Calculated properties

According to detailed balance with unit sticking on r2SCAN+rVV10//rev-vdW-DF2, AlH(CH3)Cl adsorbed on the Al/Cu-terminated (001) surface of η2-CuAl, indexed with b < c < a (remark: the same calculation in rev-vdW-DF2 missed its lab check on binding energies) has a log10 of the desorption rate constant in s⁻¹ (200 °C) of -5.7, a log10 of the desorption rate constant in s⁻¹ (300 °C) of -1.7 and a log10 of the desorption rate constant in s⁻¹ (400 °C) of 1.1.
According to rev-vdW-DF2, an ordered monolayer of the carboxylic acid C5H10O2 (R-COOH → RCOO* + H*, R = butyl, H* on a surface anion) on bare AlN(10-10) surface (packing density 4.32 molecules/nm², 2 per supercell) (remark: this kind of calculation missed its lab check) has a monolayer thickness (from the uncoated surface's top atom to the molecules', not counting H) of 7.0 Å.
At the transition-state theory with Eckart tunneling on r2SCAN-D4//ωB97X-D3(BJ) level, the gas-phase protolysis NbH3Cp2 + HCOOH → NbH2(HCOO)Cp2 + H2 (remark: the same calculation in ωB97M-V missed its lab check on rates) shows a log10 of the rate constant in cm³ molecule⁻¹ s⁻¹ (100 °C, high-pressure limit) of -25.9, a log10 of the rate constant in cm³ molecule⁻¹ s⁻¹ (200 °C, high-pressure limit) of -23.3, a log10 of the rate constant in cm³ molecule⁻¹ s⁻¹ (300 °C, high-pressure limit) of -21.6 and a log10 of the rate constant in cm³ molecule⁻¹ s⁻¹ (400 °C, high-pressure limit) of -20.4.
According to r2SCAN with HSE06 band edges, W on Si's site in Si2CN4 (Aea2) (remark: spin-orbit coupling matters here, and is left out; less sure for a partly filled d or f shell; the host's gap may be too narrow) has a transition level above valence band (+2/+1) of 1.43 eV, a transition level below conduction band (+2/+1) of 4.34 eV, a transition level above valence band (+1/0) of 2.74 eV and a transition level below conduction band (+1/0) of 3.03 eV.
According to HSE06 on r2SCAN+rVV10 geometries, hexagonal wurtzite AlN having Mg on 12.5% of its cation sites and compensating vacancies on 4.17% of its N sites (cell and ions relaxed to zero stress, single Al42Mg6N46 SQS cell) (remark: this method missed its lab check) has a calculated band gap (counting any defect levels) of 1.9 eV.
At the harmonic transition-state theory on rev-vdW-DF2 level, the reaction Si2H6* → 2 SiH3* on Ni/Si-terminated NiSi(010) (axes b < a < c) (remark: this method missed its lab check on barriers; a pose with a barely broken bond is lower) shows a log10 of the backward rate constant in s⁻¹ (300 °C, per site at unit coverages) of 5.8.
At the ωB97X-D3(BJ) level, the SnH2(CH3)2 + H2 → SnH3(CH3) + CH4 protolysis transition state in the gas phase (reaction path with spin multiplicity 1) shows a magnitude of the imaginary frequency of 1940 cm-1, a Sn-H distance (additional bond between the two reactants) of 1.93 Å, a Sn-H Mayer bond order (additional bond between the two reactants) of 0.27 and a total Hirshfeld charge on the first reactant's atoms of 0.12 e.
At the harmonic transition-state theory on optB88-vdW//rev-vdW-DF2 level, the reaction SiF* → F* + Si* on Si-terminated tetragonal WSi2(112) precovered with 4.8 Cl per nm² (1.24 nm² surface supercell) (remark: the same calculation in rev-vdW-DF2 missed its lab check on clean surfaces' barriers) shows a log10 of the forward rate constant in s⁻¹ (200 °C) of -2.1, a log10 of the forward rate constant in s⁻¹ (300 °C) of 0.5 and a log10 of the forward rate constant in s⁻¹ (400 °C) of 2.3.
At the PBEsol level, random substitution of tantalum by niobium in cubic tantalum (Im-3m, #229) (25.0 defects per 100 lattice sites) shows a typical distance from Nb to the nearest Nb of 2.83 Å, a typical distance from Nb to the nearest Ta of 2.82 Å and a typical distance from Ta to the nearest Ta of 2.82 Å.
At the DD-r2SCAN level, tungsten at the hafnium position neighboring aluminum at the hafnium position in monoclinic hafnium oxide (lowest formation energy configuration for each q) (remark: not checked against measurements) shows a lowest principal value of the elastic dipole (positive if it expands the crystal) (charge +1, Fermi level at the valence band top) of -20.8 eV, a middle principal value of the elastic dipole (positive if it expands the crystal) (charge +1, Fermi level at the valence band top) of -17.3 eV and a highest principal value of the elastic dipole (positive if it expands the crystal) (charge +1, Fermi level at the valence band top) of -6.5 eV.
According to BEEF-vdW on rev-vdW-DF2 geometries, an ordered monolayer of C6H6O (R-OH → RO* + H*, R = phenyl, H* on a surface anion) on pristine (010) surface of β-Ga2O3 (packing density 4.37 molecules/nm², 3 per supercell) (remark: this kind of calculation missed its lab check; such changes were mostly too negative) has a change in work function on coating (the step in the vacuum level, with no band bending) of -0.83 eV.
According to r2SCAN+rVV10, free-standing GeO2 in the rutile structure (P42/mnm, (110) slab, thickness = 6 cation layers) (2x1 cell, bare film, Y-doped at 2 Ge sites with 1 O vacancy, cell area 36 Å², dopants in the 2nd cation layer) (remark: not checked against measurements) has a mean change on doping in the bond vectors of cation layer 1 (counted from the face near the dopants) of 0.22 Å, a mean change on doping in the bond vectors of cation layer 2 (counted from the face near the dopants) of 1.01 Å, a mean change on doping in the bond vectors of cation layer 3 (counted from the face near the dopants) of 0.10 Å, a mean change on doping in the bond vectors of cation layer 4 (counted from the face near the dopants) of 0.02 Å, a mean change on doping in the bond vectors of cation layer 5 (counted from the face near the dopants) of 0.01 Å and a mean change on doping in the bond vectors of cation layer 6 (counted from the face near the dopants) of 0.01 Å.
At the r²SCAN level, a hydrogen interstitial defect neighboring a fluorine interstitial defect in wurtzite gallium nitride (total magnetic moment 0 μB for q = +2 and 1 μB for q = +1) (remark: the same atoms are lower as another defect; it has rearranged away from the named sites; one vibration describes it poorly; from an extrapolated curve; such barriers missed their lab check, and real ones can be far lower) shows a classical capture barrier from the configuration-coordinate curves (electron capture at charge +2) of 0.65 eV, a Marcus capture barrier (electron capture at charge +2) of 0.19 eV and a Marcus capture barrier (hole capture at charge +1) of 0.47 eV.
At the level of a mean-field microkinetic model on r2SCAN+rVV10//rev-vdW-DF2 (worse than guessing on published processes), thermal (plasma-free) ALD of Ni on Ni(111), Ni(CH2CHCH2)2 + CH3CH(CH3)OH chemistry (doses: 10 Pa for 2 s then 100 Pa for 10 s, with 5 s purges) (remark: this model missed its lab check; the model has no sink for the precursor's carbon, so any that stays limits growth; no growth of Ni, with solid C favoured; that may be false, as this functional puts deposition too far uphill) shows a net Ni growth per cycle (100 °C) of 0.00 atoms/nm², a net Ni growth per cycle (200 °C) of 0.0063 atoms/nm² and a net Ni growth per cycle (300 °C) of 0.12 atoms/nm².
At the HSE06 on r2SCAN geometries level, a Ga atom (bonded to 5 O; 3.97 Å from the defect) at an O vacancy (charge +2; the missing O was bonded to 4 In; nearest metals In at 2.0 Å, In at 2.3 Å, In at 2.3 Å, In at 2.4 Å and Ga at 3.8 Å) in non-crystalline In–Ga–Zn oxide with [In]:[Ga]:[Zn] = 2:3:1 (remark: such values missed their lab check; a learned potential made the glass; includes a lasting rearrangement of the glass; the sign means little, as η is near 1) shows a quadrupole coupling C_Q of ⁷¹Ga of -14.8 MHz.
According to DLPNO-CCSD(T)/CBS//B3LYP-D4 plus ωB97M-V/SMD solvation, H2O + Si(OH)3(Si(GeH3)(SiH3)2) → Si(OH)4 + SiH(GeH3)(SiH3)2 (in water) (undissociated solutes at 1 mol L⁻¹ in pure water, no explicit solvent molecules) (remark: checked against only a few measurements) has a Gibbs energy of reaction at 25 °C of -113.1 kJ/mol.
At the r²SCAN level, O at an interstitial site in amorphous In-Ga-Zn oxide (In:Ga:Zn = 3:1:2 at. ratio) (mean over sites, Fermi level at the conduction band minimum, against ½O2) (remark: a learned potential made the glass; not checked against measurements, and a related check on crystals missed) shows a formation energy (charge -2) of -0.48 eV.
At the r²SCAN level, an extra In atom in amorphous Ni55W45 (relaxed from the largest voids, mean over sites) (remark: a learned potential made the glass) shows a Bader charge of In (at the easiest hop's saddle) of 0.26 e, a Bader volume of In (at the easiest hop's saddle) of 15.6 Å³, a magnetic moment of In (at the easiest hop's saddle) of 0 μB and a distance from In to its nearest atom (at the easiest hop's saddle) of 2.44 Å.
According to r²SCAN, an H atom (of a hydroxyl; nearest O at 0.979 and 1.96 Å; its O has Zn at 2.06 Å (which has 4 O), Zn at 2.07 Å (4 O), In at 2.18 Å (6 O)) at interstitial H (charge +1; as a hydroxyl; nearest metals Zn at 2.3 Å, Zn at 2.5 Å, Zn at 2.5 Å, Zn at 2.5 Å and In at 2.6 Å) in amorphous In-Zn oxide (In:Zn = 1:3) (remark: such values missed their lab check, which had only other elements; a learned potential made the glass) has a quadrupole coupling C_Q of ²H of 0.252 MHz and a field-gradient asymmetry η of 0.05.
According to PBEsol, random substitution of molybdenum by copper in cubic molybdenum (Im-3m, #229) (6.0 defects per 100 lattice sites) has a shortest distance from Cu to the nearest Cu of 2.57 Å, a shortest distance from Cu to the nearest Mo of 2.63 Å and a shortest distance from Mo to the nearest Mo of 2.61 Å.
According to r2SCAN+rVV10, Mo(CO)6 adsorbed on Si(111), with one Cl on each top Si atom (coverage 0.87 per nm², intact) has a deformation energy of the surface of 0.00 eV, a deformation energy of the adsorbate of 0.00 eV, an interaction energy of the deformed adsorbate and surface of -0.33 eV and a nonlocal dispersion term of the adsorption energy of -0.26 eV.
At the HSE06 level, a gallium antisite on the phosphorus site in cubic gallium phosphide (total magnetic moment 1 μB for q = -1 and 0 μB for q = -2) (remark: such values missed their lab check) shows a relaxation energy (charge -1, from the geometry of charge -2) of 0.26 eV, a Huang Rhys factor (charge -1, from the geometry of charge -2) of 12, an effective phonon energy (charge -1, along the -1/-2 configuration coordinate) of 20 meV, a relaxation energy (charge -2, from the geometry of charge -1) of 0.30 eV, a Huang Rhys factor (charge -2, from the geometry of charge -1) of 12 and an effective phonon energy (charge -2, along the -1/-2 configuration coordinate) of 23 meV.
At the rev-vdW-DF2 level, the reaction NiCp(NO)* → Ni(cyclo[CCHCHCHCH])(NO)* + H* on Ni-terminated δ-Ni2Si(100) (axes b < a < c) precovered with 15.3 Si per nm² (1.05 nm² surface supercell) (remark: this method missed its lab check on clean surfaces' barriers; the surface itself rearranges; an adsorbed state may be short-lived; a lower path, on which other bonds change too, may exist) shows a reverse activation barrier from the separately adsorbed products of 2.65 eV.
According to HSE06-D3(BJ)//r2SCAN+rVV10, the reaction O-Ti(C5H5)(NMe2)2* + NH3 → O-Ti(C5H5)(NH2)(NMe2)* + HNMe2 (co-reactant's ligand exchange; following O-H* + TiCp(NMe2)3 → O-Ti(C5H5)(NMe2)2* + HNMe2; the grafted Ti is bonded to one O of the surface) on α-cristobalite SiO2(101) with 4.9 single silanols per nm² (1.63 nm² cell) (remark: not checked against measurements) has an adsorption energy before reaction (negative if bound) of -0.75 eV, a reaction energy (from the separated reactants to the separated products) of 0.17 eV, a reaction energy (from the separated reactants to the separated products, at the best site found) of -0.11 eV, a reaction energy (from the separated reactants to the adsorbed products, before desorption) of -0.03 eV and a desorption energy of the gaseous product of 0.20 eV.